Calculated properties

We ran r²SCAN ΔSCF on an O atom (neighbours Zn at 1.92 Å (which has 4 O), Zn at 1.93 Å (4 O), Zn at 1.95 Å (4 O), Zn at 1.99 Å (4 O)) in amorphous InZnO_x (In/Zn = 2/1) (defect-free quenched configuration #3) (remark: not checked against measurements; a learned potential made the glass) and found that its O 1s binding energy relative to the average for oxygen in the defect-free film is 0.65 eV.
When an O atom (of a hydroxyl; neighbours In at 2.14 Å (which has 6 O), In at 2.16 Å (5 O); H at 0.991 Å; 0.99 Å from the defect) at interstitial H (charge -1; as a hydroxyl; nearest metals Ga at 2.4 Å, In at 2.4 Å, In at 2.5 Å, In at 2.7 Å and In at 3.5 Å) in amorphous InGaO_x (In/Ga = 3/1) is calculated with r2SCAN (remark: such values missed their lab check; a learned potential made the glass; metals trap two of the electrons, and in HSE06 such forms are almost never as stable as charge +1; includes a lasting rearrangement of the glass; the sign means little, as η is near 1), the ¹⁷O quadrupolar coupling constant C_Q is -4.61 MHz and the asymmetry parameter of the nuclear quadrupole interaction is 0.96.
We ran HSE06 on the Ti_Hf-O_i complex in m-HfO2 (charge +1, spin 1/2, about C1 symmetry, nucleus: O with 1 O at 1.36 Å, 1 Ti at 2.10 Å and 2 Hf at 2.35 to 2.37 Å, 1.36 Å from the atom with the most spin) and found that its principal component of A(¹⁷O) with the smallest absolute value is 12.4 MHz, its ¹⁷O A-tensor eigenvalue of intermediate magnitude is 18.8 MHz, its largest-magnitude principal value of the ¹⁷O hyperfine tensor is -102 MHz and its core-polarisation term of the isotropic ¹⁷O HFCC is 30.4 MHz.
We ran optB88-vdW//rev-vdW-DF2 on Ir(C2H4)2Cp adsorbed on Ir(100) (remark: the same calculation in rev-vdW-DF2 missed its lab check) and found that its formation energy (against Ir(C2H4)2Cp(g)) is -1.54 eV and its formation energy, ΔE_form, using solid Ir, CH4 gas and H2 gas as references is 9.21 eV.
When the reaction Si3H8* → SiH3SiH2* + SiH3* on Si-terminated Mo3Si(110) precovered with 3.0 CO per nm² (surface cell area 1.35 nm²) is calculated with r²SCAN+rVV10//rev-vdW-DF2 (remark: the same calculation in rev-vdW-DF2 missed its lab check on clean surfaces' barriers), the TS energy vs. gas-phase reactant is -1.81 eV and the change in transition-state energy from the clean surface, with both energies relative to the gas is -0.02 eV.
When the breaking of the V-O bond in a cluster model of V2O5, VO(OH)2-OVO(OH)2, on reaction with H3PO4 in the aqueous phase (3 additional explicit waters, etchant concentration 1 mol/L, via initial coordination of the entering group to the metal) is calculated with LC-ωPBE-D3(BJ)/SMD//B3LYP-D4 (remark: this method missed its lab check; includes the metal's uptake of water; the metal may hold too few waters; forms with a further bridge, which can be much lower, were left out), the free energy of intermediate 2, with the bond unbroken and a new non-aqua ligand on the metal centre, relative to the isolated reactants at 25 °C is 26.7 kJ mol⁻¹.
When a free-standing α-PbO2-type (Pbcn) GeO2(001) slab with 6 cation layers (2 H2O adsorbed per side per 46 Å², (2×1) surface unit cell, indices of the 4.3 × 5.3 × 4.8 Å bulk cell) is calculated with PBEsol on r²SCAN+rVV10 geometries (remark: the same calculation in r2SCAN+rVV10 missed its lab check), the surface formation energy (mean of both faces, relative to the crystal and free H2O at 0 K) is 0.31 J/m² and the adsorption energy per H2O relative to the bare film (negative if favorable) is -1.311 eV.
When the gas-phase dissociation AlMe2(hmds)⁺ → AlMe2 + hmds⁺ (rearranged) (hmds: bis(trimethylsilyl)amido) is calculated with ωB97M-V//ωB97X-D3(BJ) (remark: not checked against measurements), the dissociation energy (T = 0 K) is 2.61 eV.
When an ordered monolayer of the amine C18H39N (R-NH2 → RNH2*, R = octadecyl) on bare RuAl(110) is calculated with optB88-vdW on rev-vdW-DF2 geometries (remark: not checked against measurements; r2SCAN+rVV10's magnetism here may be an artefact; a small difference, which magnifies errors), the grafting energy per additional molecule between grafting densities of 3.19 and 3.99 nm⁻² (negative = favourable) is -2.7 eV and the grafting energy per additional molecule between grafting densities of 3.99 and 5.32 nm⁻² (negative = favourable) is -2.6 eV.
When the non-polar Pbcn phase of Hf0.5Zr0.5O2 with 3.12% of the cations replaced by Mg and 3.12% by W (fully relaxed, single Hf15Zr15MgWO64 SQS) is calculated with HSE06 on r²SCAN+rVV10 geometries (remark: not checked against measurements), the E − E_Pca2_1 is 1.0 meV per formula unit.
We ran B3LYP-D4/C-PCM on the second transition state in the aqueous oxidation of the Ge-Si bond of GeH2F-SiH3 (a cluster model of SiGe) by peracetic acid (3 further explicit waters, etchant at 1 mol/L, multistep oxidation; at this point: Ge-O forms, Ge-Si breaks, O-O breaks and H transfer) and found that its distance between the central Ge and the leaving Si is 2.468 Å, its imaginary frequency magnitude is 461 1/cm, its length of the forming Ge–O bond is 2.689 Å and its angle between the forming bond and the leaving-group bond is 41 deg.
We ran LAK on r²SCAN geometries on an O atom (neighbours Zn at 2.00 Å (which has 5 O), Zn at 2.01 Å (4 O), Zn at 2.11 Å (5 O), Zn at 2.12 Å (4 O), In at 2.24 Å (6 O); 3.9 Å from the defect) at interstitial H (charge -1; as H on metal; nearest metals Zn at 1.6 Å, Zn at 1.7 Å, Zn at 2.9 Å, Zn at 3.2 Å and Zn at 3.2 Å) in amorphous InZnO_x (In/Zn = 1/5) (remark: such values missed their lab check; a learned potential made the glass; usually not the lowest form at this charge; includes a lasting rearrangement of the glass; the sign means little, as η is near 1) and found that its ¹⁷O quadrupolar coupling constant C_Q is -2.19 MHz and its asymmetry parameter of the nuclear quadrupole interaction is 0.92.
We ran HSE06 on the La_Al-H_i complex in alpha-Al2O3 (charge 0, spin 1/2, about C1 symmetry, nucleus: O with 4 Al at 1.87 to 1.97 Å and 1 H at 2.02 Å, 2.02 Å from the atom with the most spin) (remark: this charge is never the stable one) and found that its principal component of A(¹⁷O) with the smallest absolute value is -32.5 MHz, its ¹⁷O A-tensor eigenvalue of intermediate magnitude is -32.6 MHz, its largest-magnitude principal value of the ¹⁷O hyperfine tensor is -63.5 MHz and its core-polarisation term of the isotropic ¹⁷O HFCC is 7.68 MHz.
When GaSb [F-43m] (stretched along [100] with all other stress components relaxed to a constant 4 GPa hydrostatic pressure, stress and strain in excess of their hydrostatic values) is calculated with r2SCAN, the min. Ga-Sb distance at max. stress (neighbors defined at zero strain) is 2.74 Å and the max. Ga-Sb interatomic distance at max. stress (zero-strain neighbor list) is 2.74 Å.
We ran HSE06-D3(BJ) on r²SCAN+rVV10 geometries on a ZrSSe (Se-Zr-S from the bottom) on ZrSe2 bilayer with the top layer displaced halfway from the AbC AcB toward the AbC BaC stacking (stacking notation starts at the bottom, capitals mark anions, common in-plane lattice imposed on the layers) (remark: not checked against measurements; sensitive to the layer spacing, which this method didn't relax) and found that its stacking energy ΔE_stack relative to the AbC AcB registry is 23.14 meV per unit cell.
When Nb on Zr's site next to interstitial O in monoclinic ZrO2 [P21/c] (charge -2, spin 1/2, about C1 symmetry, nucleus: Zr with 8 O at 2.08 to 2.52 Å, 3.39 Å from the atom with the most spin) is calculated with PBEsol on HSE06 geometries, the net spin within the atom's Voronoi cell is 0.009 electrons.
When an isolated Sb adatom on θ-TaN (0001) whose next N sites are all taken by NH is calculated with transition-state theory on rev-vdW-DF2 (remark: the same calculation in r2SCAN+rVV10 missed its lab check on barriers; an idealized termination), the rate constant k_hop(25 °C) per path, easiest direction is 1.3e+06 s⁻¹, the rate constant k_hop(100 °C) per path, easiest direction is 2.3e+07 s⁻¹, the rate constant k_hop(250 °C) per path, easiest direction is 5.9e+08 s⁻¹ and the rate constant k_hop(400 °C) per path, easiest direction is 3.6e+09 s⁻¹.
We ran HSE06 on r²SCAN+rVV10 geometries on substitutionally doped 2H-MoS2 (P63/mmc, O on S, site fraction 6.25%, N_O = 2.3×10²¹ cm⁻³) (layered bulk crystal, periodic neutral dopants, pristine r2SCAN+rVV10 cell, no SOC) (remark: not checked against measurements) and found that its v_doped/v_undoped (conduction band velocity, supercell folding corrected, at the filling level for one electron per dopant) is 0.81, its unfolded CB spectral weight at EF assuming 1 e⁻ per dopant is 89 %, its contribution of oxygen orbitals to the conduction band at the hypothetical Fermi surface for one electron per dopant is 1.7 % and its projected weight of the undoped conduction band on the atom to be replaced, at the level one electron per dopant would reach is 1.8 %.
We ran HSE06 on Zn on Mg's site in MgO [Fm-3m] (charge +1, spin 1/2, about D2h symmetry, nucleus: O with 1 Zn at 2.02 Å and 5 Mg at 2.13 to 2.23 Å, with the most spin, mean of 2 alike) and found that its atomic p spin population ρp (PAW sphere) is 0.204 electrons.
We ran HSE06-D3(BJ)//r²SCAN+rVV10 on the reaction As(CH3)3(g) → As(CH3)2* + CH3* (dissociative adsorption; As(CH3)2 goes to the P atom and CH3 to the In atom) at the two atoms of one dimer (bare In and bare P) on clean InP(001)-2×4 mixed-dimer model (2.77 nm² supercell) (remark: not checked against measurements) and found that its energy of adsorption of the unreacted species (exothermic taken as negative) is -1.04 eV and its reaction energy relative to the separated reactants is -1.10 eV.
When In migration by the vacancy mechanism in Pd2Si [P-62m] (on Pd's site, paired with a vacancy of Pd, rich limits set by the pure elements or spontaneous vacancies, ignoring other compounds) is calculated with r2SCAN (remark: this method missed its lab check; diffusion in real samples may be far faster), the Q with thermal equilibrium vacancies (Pd-rich limit) is 2.58 eV and the Q with thermal equilibrium vacancies (Si-rich limit) is 1.54 eV.
We ran ωB97M-V/SMD//B3LYP-D4 on Si-Si cleavage by HF2⁻(aq) in SiGe modeled as the SiF3-Si(SiH3)2GeH3 cluster (3 added explicit waters, c(etchant) = 1 mol/L, along the associative path) (remark: this method missed its lab check) and found that its Gibbs energy change ΔG for forming the prereaction complex from the separated reactants at 25 °C is 16.5 kJ mol⁻¹, its G_rel of the 1st intermediate (adduct, T = 25 °C, referenced to separated reactants) is -15.9 kJ mol⁻¹, its Gibbs free energy of TS2 (Si–F bond formation with H transfer) relative to the separated reactants at 25 °C is 2.4 kJ mol⁻¹, its Gibbs energy ΔG of the 2nd intermediate (addition complex) relative to the infinitely separated reactants at 25 °C is -14.7 kJ mol⁻¹, its relative Gibbs energy of transition state 3 (separated reactants = 0), Si–Si bond cleavage, 25 °C is 12.1 kJ mol⁻¹ and its Gibbs energy at 25 °C of the third reaction intermediate (bond broken, new group bonded to the center) minus that of the separated reactants is -7.6 kJ mol⁻¹.
We ran HSE06 ΔSCF on r²SCAN geometries on the Sc_Hf-Sr_Hf complex in ordered Hf0.5Zr0.5O2 [Pc] (polar orthorhombic phase, Hf and Zr in alternate (001) planes, charge -1, atom: O with 1 O at 1.49 Å, 1 Sc at 2.12 Å, 1 Zr at 2.16 Å and 1 Sr at 2.53 Å, 2.1 Å from the defect) (remark: such values missed their lab check) and found that its O 1s core-level shift relative to the same site in the perfect crystal is 3.08 eV and its O 1s core-level shift with respect to the site-averaged pristine bulk value is 2.84 eV.
When the F_S defect in 2H-MoS2 [P63/mmc] (spin-polarized, total moment 0 μB at charge state +1 and 1 μB at charge state 0) is calculated with HSE06 (remark: such values missed their lab check), the Franck–Condon relaxation energy in charge state +1 after a vertical transition from charge state 0 is 0.41 eV, the Huang–Rhys factor on the q = +1 potential energy surface, starting from the q = 0 structure is 13, the effective harmonic phonon energy of the q = +1 potential energy curve in the +1/0 configuration coordinate diagram is 32 meV, the Franck–Condon relaxation energy in charge state 0 after a vertical transition from charge state +1 is 0.34 eV, the Huang–Rhys factor on the q = 0 potential energy surface, starting from the q = +1 structure is 15 and the effective harmonic phonon energy of the q = 0 potential energy curve in the +1/0 configuration coordinate diagram is 22 meV.
We ran rev-vdW-DF2 on NH2 adsorbed on the (211) face of rhodium after preadsorption of 1.7 C5H4CH3 groups per nm² (surface cell area 1.78 nm²) (remark: this method missed its lab check on clean surfaces; the layer has a lower arrangement that the search missed) and found that its formation energy relative to NH3(g) and H2(g) is -0.92 eV.
We ran r2SCAN on the Hf_Si-Vac_N complex in beta-Si3N4 [P63/m] (N site type: 3 × Si at mean 1.73 Å, spin polarization 1 μB at q = +2 and 0 μB at q = +1) (remark: one charge is never the lowest (negative U); one charge would lose its carrier to a band; from an extrapolated curve; such values missed their lab check) and found that its Franck–Condon relaxation energy in charge state +2 after a vertical transition from charge state +1 is 1.08 eV.
When the gas-phase dissociative electron attachment e⁻ + YH(OiPr)2 → YH(OiPr)⁻ + OiPr is calculated with PBE0-D3(BJ)//ωB97X-D3(BJ) (remark: not checked against measurements), the thermodynamic energy threshold E_thr at 0 K is 4.06 eV.
When an O vacancy (charge +2; 0.9 Å into the amorphous SiO2 from the SiO2/HfO2 interface nearest the channel's upper face; nearest its centre are O at 2.4 Å, O at 2.4 Å and Si at 2.9 Å) in a stack of HfO2/SiO2 on Si(001) is calculated with PBEsol on HSE06 geometries (remark: atoms' shifts narrowly missed their lab check; one small model of the interface; includes a wider rearrangement of the stack; atoms move off their sites; a lower structure may be missing), the defect-induced O 1s XPS binding energy shift in the initial-state approximation for an atom located 3.6 Å from the center of the defect, ranked 3rd of the 3 types there in descending order of value is -0.67 eV, the change in O 1s binding energy on introducing the defect (initial-state model, single-atom value, 2nd highest among 3 kinds of site 3.6 Å from the defect centre) is 0.42 eV, the initial-state ΔBE(O 1s) due to the defect (single atom, highest ΔBE of 3 site types 3.6 Å from defect center) is 0.70 eV, the defect-induced initial-state ΔEB(Si 2p) for one atom at a distance of 3.6 Å from the defect center is 0.59 eV, the defect-induced initial-state ΔEB(Si 2p) for one atom at a distance of 3.7 Å from the defect center is 0.83 eV and the defect-induced initial-state ΔEB(Hf 4f) for one atom at a distance of 3.8 Å from the defect center is 0.52 eV.
When Ga(CH3)3 + PH3 → Ga(CH3)2(PH2) + CH4 (gas-phase protonolysis) is calculated with ωB97X-D3(BJ), the d(Ga–P) of the new bond in the first product is 2.31 Å, the Mayer bond order (MBO) of the newly formed Ga–P bond in the first product is 1.05, the Hirshfeld charge of Ga in the first product is 0.46 e, the H–C internuclear separation for the new bond in the second-listed product is 1.10 Å and the BO_Mayer(H–C) of the new bond in product 2 is 1.00.
When the band of the bend of OH bonded to Hf and In (the lower in wavenumber of 2 such; one mode per cell) at the reacting site before the step O-H* + O-HfCl3* → (O)2HfCl2* + HCl (earlier: HfCl4 binds at O-H and loses Cl as HCl) on amorphous InGaZnO4 with 6.9 OH/nm² (cell area 1.2 nm²) is calculated with PBEsol (remark: not checked against measurements; one small patch, and a learned potential made the glass), the integrated IR absorption intensity per cell, polarised along the surface normal is 41 km/mol.
We ran rev-vdW-DF2 on r²SCAN+rVV10 geometries on the reaction P-O + HBr → P-Br + H-O of one molecule with one P-O bond in phosphorus-doped oxide (PSG) with 1 P per 8 Si (Si32P4O74 cell) (single representative site, bond length 1.54 Å, bond angle 157° at the leaving O, nearest neighbors 4 O for the attacked P and 1 P and 1 Si for the leaving O) (remark: not checked against measurements; the glass is a bond-switching model) and found that its pre-reactive complex energy relative to the separated reactants (free molecule and empty glass) is -0.40 eV.
We ran r²SCAN+rVV10//rev-vdW-DF2 on the reaction Al(C2H5)2(EtCp)* → Al(C2H5)2* + (EtCp)* on Al-terminated Ni2Al3(10-11) (remark: the same calculation in rev-vdW-DF2 missed its lab check) and found that its TS energy vs. gas-phase reactant is -2.19 eV.